First-principles data

| Compound | System | Theory | Remark | Ge-F distance at the transition state (a bond that the reaction forms) [Å] | Ge-H distance at the transition state (a bond that the reaction forms) [Å] | Fluorine–hydrogen separation in the transition state for the bond that breaks [Å] | Scissile Ge–Ge bond length in the transition-state geometry [Å] | Lower limit on the imaginary-mode frequency νi at the saddle point [1/cm] |
|---|---|---|---|---|---|---|---|---|
| Si0.5Ge0.5(100)-(2×1), with one F on each dimer atom | etch step (*Ge)(*Si)GeF2 + HF(g) → (*Si)GeF3 + *GeH (HF breaking the Ge-Ge back bond; once the site has reacted with 1 F2), at the Ge that starts bonded to F at 1.72, F at 1.78, Si at 2.40 and Ge at 2.43 Å, whose 2.43 Å bond breaks, 1.22 nm² cell | r2SCAN+rVV10 | one random arrangement of the alloy | 1.90 | 1.80 | 1.18 | 3.01 | 754 |